Calculated properties

We ran r2SCAN and r2SCAN+rVV10 on MgCdGe2As4 (I-4) (remark: signs depend on the cell's orientation) and found that its electrons' part of the Pockels coefficient (r63) is -5.52 pm/V, its electrons' part of the Pockels coefficient (r41) is -5.23 pm/V, its electrons' part of the Pockels coefficient (r13) is 0.11 pm/V and its electrons' part of the Pockels coefficient (r51) is 0.11 pm/V.
We ran DFT-r2SCAN on stibiocolumbite (NbSbO4) (remark: signs depend on the cell's orientation) and found that its electrons' part of the Pockels coefficient (r13) is 0.66 pm/V, its electrons' part of the Pockels coefficient (r23) is 0.00 pm/V, its electrons' part of the Pockels coefficient (r33) is -0.83 pm/V, its electrons' part of the Pockels coefficient (r51) is 0.66 pm/V and its electrons' part of the Pockels coefficient (r42) is 0.00 pm/V.